| Compound | System | Functional | Remark | Energy of the singlet relative to the triplet [kJ/mol] |
|---|---|---|---|---|
| gaseous RhCl(PF3) | - | ωB97M-V//ωB97X-D3(BJ) | the singlet is spin-contaminated, so the true gap may be twice this | 23.7 |
| gaseous Ni(acac)2 | acac: acetylacetonate | r2SCAN-D4//ωB97X-D3(BJ) | a ground state's spin is unsure | -16.6 |